Formula & Symmetry & Theory & Sizes of spin moments (with spin-orbit coupling, Np) [μB] & Sizes of spin moments (with spin-orbit coupling, Pu) [μB] \\
\hline
Rb$_4$NpPu$_3$O$_8$ & R$\bar{3}$m & DFT-r2SCAN & 3.17 & 4.22 \\